Computed values

compound, symmetry, system, theory, remark, result
InGaZnO4 quenched into the amorphous state at 3 K ps⁻¹, -, "Zn atom (bonded to 5 O; to 4 O without the defect; 2.53 Å from the defect) at interstitial H (charge +1; as a hydroxyl; nearest metals Zn at 2.4 Å, Zn at 2.5 Å, In at 2.6 Å, In at 2.8 Å and Ga at 3.3 Å)", HSE06 on r²SCAN geometries, "such values missed their lab check; a learned potential made the glass; the sign means little, as η is near 1", ⁶⁷Zn quadrupole coupling constant (C_Q) -5.3 MHz
bimolecular gas-phase insertion step SiH2 + ZrCl4 → Zr(SiH2Cl)Cl3, -, -, CCSD(T)//ωB97X-D3(BJ), the same calculation in ωB97M-V missed its lab check on transition metals' reaction enthalpies; the bond is only partly broken in the product, enthalpy change of the reaction at 298 K -124.7 kJ mol⁻¹
"RhAl (CsCl prototype), Σ5 (310)[001] symmetric tilt GB, Cu on Rh site", -, solute coverage of one atom per 0.84 nm², r2SCAN, not checked against measurements, "Rice-Wang strengthening energy per solute atom (positive = strengthening, negative = embrittling), solute in its most stable site on either fracture surface -0.11 eV; areal change in separation energy caused by the solute, for the most favorable site on either fracture surface -0.02 J/m^2; surface segregation energy from a substitutional site in bulk RhAl, solute at its most stable site on either fracture surface (negative if bound) -1.20 eV"
clean W(110) surface, -, "(cyclopentadienyl)tris(dimethylamido)hafnium adsorbed on a full inhibitor layer of aniline (bound by aniline → C6H6N* + ½ H2; 2.0 per nm²), A = 1.48 nm² per cell", transition-state theory on optB88-vdW//r²SCAN+rVV10, not checked against measurements; its electronic state is in doubt; with estimated vibrations, "Arrhenius desorption activation energy of the intact molecule at 250 °C 1.11 eV; log10[k_des,mol (s⁻¹)] at 150 °C 5.9; log10[k_des,mol (s⁻¹)] at 250 °C 8.4; log10[k_des,mol (s⁻¹)] at 350 °C 10.1"
a-In–Ga–Zn–O with cation ratio In:Ga:Zn = 5:1:3, -, "In atom (neighbours O at 2.06, 2.13, 2.15, 2.17 and 2.20 Å; nearest metal In at 3.19 Å; 2.5 Å from the defect) at interstitial H (charge +1; as a hydroxyl; nearest metals In at 2.5 Å, In at 2.7 Å, Zn at 2.8 Å, In at 2.9 Å and In at 3.0 Å)", LAK ΔSCF on r²SCAN geometries, "not checked against measurements; a learned potential made the glass; without the cell's charged background, about 0.2 eV higher per unit of positive charge", "In 3d chemical shift in binding energy, referenced to the average of all In sites in the defect-free film 0.38 eV"
a shorted capacitor of tetragonal (P4mm) KNbO3 (001) between TiC(001) electrodes, -, "16 cation planes thick, ending in NbO2 below and KO above, rock-salt TiC strained to fit the film, abrupt single-domain model, polarized toward the top interface, planes counted from the interface that the polarization points away from", r²SCAN+rVV10, not checked against measurements; the electrode is strained by up to 8.1%, average Bader charge of the cations in cation plane 7 2.86 e; average Bader charge of the cations in cation plane 8 0.83 e; average Bader charge of the cations in cation plane 9 2.86 e; average Bader charge of the cations in cation plane 10 0.83 e; average Bader charge of the cations in cation plane 11 2.85 e; average Bader charge of the cations in cation plane 12 0.83 e
initially pristine α-Al2O3(0001) with HBr adsorbed at 2.9 nm⁻², -, surface area of 1.37 nm² per cell, HSE06//r²SCAN+rVV10, -, "shift of the vacuum level from the unmodified surface, relative to the potential deep in the slab 2.03 eV"
Ru on Hf's site in a stack of amorphous HfO2 between Ru(0001) electrodes, -, "2.1 Å from the electrode's outer plane at interface 1, at a site bonded to 5 O + 3 Ru, 10.5×10¹³ per cm²", LAK, one site in one model; includes another atom's leaving its site; includes a wider rearrangement of the stack; its own relaxation would lower it; far spins add noise; not checked against measurements, formation energy at the electrode's Fermi level (against hcp Ru and hcp Hf) 5.91 eV
"bare cubic TaN(100), distorted", -, "Mo(CO)6 adsorbed, 1.54 nm² slab cell, gas phase at 10 Pa", transition-state theory on optB88-vdW//r²SCAN+rVV10, not checked against measurements; a structure isn't fully relaxed; its electronic state is in doubt; the ideal slab's distortion is peculiar to this cell, "log10 of the equilibrium site occupancy (fraction of sites) by the intact molecule at 250 °C, neglecting reactions 0.0"
Cu-Hf-In compound Cu2HfIn, Fm-3m, r2SCAN-optimized geometry, HSE06 + Boltzmann transport with a constant mean free path, not checked against measurements, "transverse orbital magnetoresistance ratio averaged over three axes for field times mean free path of 100 T nm 0.21 %; transverse orbital magnetoresistance ratio averaged over three axes for field times mean free path of 1000 T nm 11 %; longitudinal orbital magnetoresistance Δρ/ρ at Bℓ = 100 T nm, averaged over three axes 0.28 %; longitudinal orbital magnetoresistance Δρ/ρ at Bℓ = 1000 T nm, averaged over three axes 14 %"
molybdenum mononitride, Pnma, "vacancy-mediated migration of Si, Mo-site substitution plus Mo vacancy, b < c < a cell convention", RPBE on r²SCAN geometries, "not checked against measurements; the perfect host can distort, which makes this less sure; a structure wasn't relaxed in its final electronic state; may not be converged with the cell's size", solute–vacancy binding energy (positive = attractive) 1.25 eV
gas-phase reaction cyclo[CH2CH2CH2CH2CH2CH2CH2CH2] → cyclo[CH2CH2CH2CH2CH2CH2CHCH] + H2, -, -, PBE0-D3(BJ), -, imaginary frequency of the transition state (magnitude) 1725 cm^-1; shortest C-H distance in the transition state (breaking bond) 1.572 Å; longest C-H distance in the transition state (breaking bond) 1.619 Å; forming H–H bond length in the transition state 0.962 Å
TiAlN2 (titanium aluminum nitride), I41/amd, "F at a vacancy trap on the N sublattice, 3 Al and 3 Ti around the fluorine atom", r2SCAN, -, smallest ħω of the three localized F modes in a rigid host lattice 29 meV; energy quantum of the second-highest of the three localised fluorine vibrations with the host held fixed 34 meV; highest F vibrational frequency ħω in the rigid-lattice approximation 46 meV
quartz (silica), P3221, "migration of the Zr interstitial, path: the lowest for long-range travel along one line, charge +2", r2SCAN, a rival form or path lies close; the supercell may bias an open shell's anisotropy; it may have changed its form; not checked against measurements, Em at -2% biaxial (001) in-plane strain 0.592 eV
single gas-phase pair of neutral Sn and Re atoms, -, "lowest-lying state found, measured from the free-atom dissociation limit", scalar-relativistic MP2, "not checked against measurements; lacks spin-orbit coupling, which matters here", pair interaction energy at an interatomic distance of 1.8 Å 8.846 eV; pair interaction energy at an interatomic distance of 2 Å 2.375 eV; pair interaction energy at an interatomic distance of 2.2 Å -0.301 eV; pair interaction energy at an interatomic distance of 2.4 Å -1.237 eV
"hydroxylated MgO(111), with 13.1 bridging OH per nm²", -, "band of the O-H stretch of weakly hydrogen-bonded OH bonded to Hf and three Mg (2 modes per cell) at the reacting site after the step O-H* + HfCl4 → O-HfCl3* + HCl, 0.9 nm² cell", PBEsol, such values missed their lab check in r2SCAN+rVV10; the product may have lower forms, intensity-weighted band centre (harmonic) 3543 cm^-1
gas-phase reaction AlH2Cl → AlH2 + Cl, -, -, PBE0-D3(BJ), not checked against measurements, "reaction enthalpy ΔrH at T = 298 K 489.5 kJ mol⁻¹; ΔrS(298 K, 1 bar) 125 J/(mol K)"
a-In–Ga–Zn–O with cation ratio In:Ga:Zn = 3:1:1, -, "O atom (bonded to 3 In; 2.06 Å from the defect) at an O vacancy holding two H (charge +2; as one H on metal and a hydroxyl; the missing O was bonded to 1 In and 3 Zn; nearest metals In at 2.0 Å, Zn at 2.1 Å, Zn at 2.3 Å, Zn at 2.8 Å and Zn at 3.1 Å)", LAK on r²SCAN geometries, such values missed their lab check; a learned potential made the glass, NQCC C_Q for ¹⁷O 3.81 MHz
the reaction Al(C2H5)F2* → AlF2* + C2H5* on Al-terminated γ-TiAl(110), -, -, harmonic transition-state theory on optB88-vdW//rev-vdW-DF2, the same calculation in rev-vdW-DF2 missed its lab check on barriers; no saddle was found on the path, log10 of the rate constant of the forward reaction in s⁻¹ at 200 °C 7.4; log10 of the rate constant of the forward reaction in s⁻¹ at 300 °C 8.6; log10 of the rate constant of the forward reaction in s⁻¹ at 400 °C 9.4; base-10 logarithm of the per-site reverse rate constant in s⁻¹ at 300 °C and unit coverages 12.6; log10 of the reactive sticking coefficient at 300 °C 0.0
"Si0.5Ge0.5(100)-(2×1), with one H on each dimer atom", -, "etch step (*GeH)(*Si)2Si(OH) + H2O(g) → (*Si)2Si(OH)2 + *GeH2 (H2O breaking the Si-Ge dimer bond), at the Si that starts bonded to O at 1.66, Si at 2.35, Si at 2.36 and Ge at 2.47 Å, whose 2.47 Å bond breaks, 1.22 nm² cell", RPBE//r²SCAN+rVV10, not checked against measurements; one random arrangement of the alloy, initial-state adsorption energy Ead (negative for binding) -0.15 eV; E_rxn (product minus isolated reactants) -0.35 eV
CoAl, Pm-3m, "free-standing 4.99 nm thick (110) film, 25 atomic layers", PBEsol, -, N(EF) 0.354 states/(eV atom)
"AlMe3 adsorbed on hydroxylated wurtzite ZnO(0001), with 5.6 bridging OH per nm²", -, "non-dissociative adsorption, θ = 0.92 nm⁻²", RPA+rSE@PBEsol//r²SCAN+rVV10, "not checked against measurements; partly dissociated, with a bond stretched by over 18%; the slab has an unscreened polarization field; counts from the monomer, though the vapour can be largely dimers; at best metastable, as a reacted form is lower in r2SCAN+rVV10; a bond of the surface opens", binding energy to the surface (negative if bound) -1.95 eV
near-interface O vacancy with incorporated NH in model 2 of the a-SiO2/a-InGaZnO4 stack, -, 1.2 Å from interface 1 on the amorphous InGaZnO4 side, HISS, one site in one model; not checked against measurements, "binding energy (positive if bound) relative to a free NH radical, charge +1 before and after 3.82 eV; binding energy (positive if bound) relative to a free NH radical, charge 0 before and after 5.44 eV; binding energy with respect to the gas-phase NH radical (positive when bound) for EF at the conduction band edge of amorphous InGaZnO4 5.44 eV"
wurtzite GaN with 25% Sr and 25% Ge on the cation sublattice, -, "fully relaxed, single Ga24Sr12Ge12N48 SQS", r²SCAN+rVV10, "the gap is narrow, which makes responses unsure", effective frequency of polar phonons polarized perpendicular to c 429 cm^-1; effective frequency of polar phonons polarized along c 400 cm^-1
"a-SiOC (9 at.% C, H-free, Si42C10O64 supercell)", -, "reaction Si-O + H2 → Si-H + H-O of one molecule with one Si-O bond, for one representative 1.61 Å Si–O bond, attacked Si coordinated by 4 O, leaving O by 2 Si, Si–O–Si angle 121°", r²SCAN+rVV10, the glass is a bond-switching model; the attacked bond doesn't fully break, "zero-point correction to ETS, with the free gas and the empty glass as reference 0.12 eV; ZPE(products) − ZPE(free reactant molecule) − ZPE(empty glass) 0.26 eV"
Ir(CH3C(O)CHC(CH2)O)(acac)2 adsorbed on Si-terminated IrSi(011) (axes b < a < c), -, acac: acetylacetonate, rev-vdW-DF2, -, net adsorbate charge (Bader partitioning of the electron density) -2.95 e; ΔΦ (after minus before adsorption) at one adsorbate per 1.57 nm² -1.09 eV; top harmonic vibrational frequency of the adsorbed species 3102 cm^-1
3-layer stack of InSe in AbbA CaaC AbbA stacking, -, "sites labeled bottom to top, uppercase for anions and lowercase for cations", LDA, not checked against measurements; the LDA lacks long-range dispersion, interlayer binding energy per interface 10.24 meV/Å²
"bilayer-stepped 4H-SiC(000-1), otherwise H-saturated", -, "reaction Si2H6(g) → SiH3* + SiH3* (dissociative adsorption) at two neighbouring atoms of a step's edge (bare Si and bare Si), A = 2.62 nm² per surface cell", r²SCAN+rVV10, a structure isn't fully relaxed; its electronic state is in doubt, "ZPE contribution to the overall reaction energy, from the separated reactants to the product 0.09 eV"
isolated slab with 5 metal-atom layers built from bulk ferroelectric Pca21 ZrO2 in the (111) orientation, -, "polarization axis c, +1.5% applied biaxial strain, 1 OH⁻ bound to the positively poled surface and as many H⁺ to the negatively poled one per 47 Å² cell", one-shot HSE06 on r²SCAN+rVV10 orbitals and geometries, this method missed its lab check; sensitive to the arrangement of H; the k-mesh can miss a band edge, ionisation potential from the bulk valence band maximum at the positively polarised face 7.61 eV; ionisation potential from the bulk valence band maximum at the negatively polarised face 7.08 eV
perovskite-phase SrTiO3 with Nb occupying 1 of the Ti sites and N occupying 1 of the O sites in 8 formula units, -, "zero-stress geometry in P1, lowest-energy atomic arrangement found, axes chosen so that apc ≤ bpc ≤ cpc", PBEsol, "the same calculation in r2SCAN+rVV10 missed its lab check; the cell is polar, so this may be a frozen ferroelectric's response; omits the quantum motion that keeps real SrTiO3 non-polar", frequency of the soft mode polarized along a 37 cm^-1; polar soft-mode frequency ωSM along b 37 cm^-1; polar soft-mode frequency ωSM along c 37 cm^-1; soft-mode fraction of the ionic dielectric constant along a 0.10; b-axis soft-mode contribution normalized to the b-axis ionic dielectric constant 0.13; soft-mode fraction of the ionic dielectric constant along c 0.14
LaMo6S8, R-3, r2SCAN structure, HSE06, -, mean Fermi velocity vF 1.90 ×10⁵ m/s
titanium monosilicide, Pnma, "interstitial H, H2 partial pressure of 1 bar, provided no compound precipitates", PBEsol on rescaled r²SCAN geometries, not checked against measurements, log10 of the equilibrium concentration of dissolved H in atoms per host atom at 100 °C -3.6; log10 of the equilibrium concentration of dissolved H in atoms per host atom at 400 °C -3.6; log10 of the equilibrium concentration of dissolved H in atoms per host atom at 800 °C -3.7